* 3R graphite (C), -1.2% uniaxial strain along [1-100]: rev-vdW-DF2 (remark: doubtful: the cells may differ in a second way, such as a distortion that only some of them made, so their differences needn't come from the stated change) a 2.445 Å, c 9.979 Å, density 2.302 g/cm3, mean nearest-neighbor separation 1.410 Å, shortest C–X distance (X in the first shell) 1.410 Å, longest C bond length in the first coordination shell 1.420 Å [expt.: unstrained C (fcc): density = 3.515 g/cm³; unstrained C (rhombohedral graphite, R-3m): a = 2.46, c = 10.061 Å (hexagonal axes, X-ray diffraction)]
* Na2OsCl6 (space group R-3), -0.5% biaxial strain in the (0001) plane: r²SCAN+rVV10 (remark: doubtful) a 6.639 Å, c 16.48 Å
* cubic H₄Si (space group I-43m), -0.8% biaxial strain in the (111) plane: HSE06+D3 (remark: doubtful: two programs disagree under rVV10) a 5.177 Å
* monoclinic CaCl₄Mn (space group P2/m): r²SCAN+rVV10 a 5.793 Å, unit-cell edge length b 3.852 Å, c 6.699 Å, density 2.631 g/cm3, mean nearest-neighbor separation 2.578 Å, angle β between the conventional lattice vectors a and c 90.39 °
* monoclinic Al₄CoCu₂ (space group C2/m), +1% biaxial strain in the (001) plane: r²SCAN a 8.420 Å, unit-cell edge length b 2.802 Å, c 7.913 Å, density 5.236 g/cm3, mean nearest-neighbor separation 2.535 Å, shortest Cu–X distance (X in the first shell) 2.584 Å
* orthorhombic Cd₂Hg₃S₂Te₃ (space group Imm2), at 4.5 GPa: r²SCAN a 4.053 Å, unit-cell edge length b 5.724 Å, c 20.54 Å, density 8.875 g/cm3, mean nearest-neighbor separation 2.784 Å, shortest Hg–X distance (X in the first shell) 2.711 Å
* monoclinic Mo₂S₄V (space group C2/m): PBEsol a 12.55 Å, unit-cell edge length b 3.149 Å, c 5.959 Å, density 5.743 g/cm3, mean nearest-neighbor separation 2.372 Å, angle β between the conventional lattice vectors a and c 114.3 °
* tetragonal Sb₂TaTi₅ (space group P-4m2), +2% uniaxial strain along [001]: r²SCAN a 5.176 Å, c 5.351 Å, density 7.689 g/cm3, mean nearest-neighbor separation 2.663 Å, shortest Ti–X distance (X in the first shell) 2.545 Å, longest Ti bond length in the first coordination shell 3.370 Å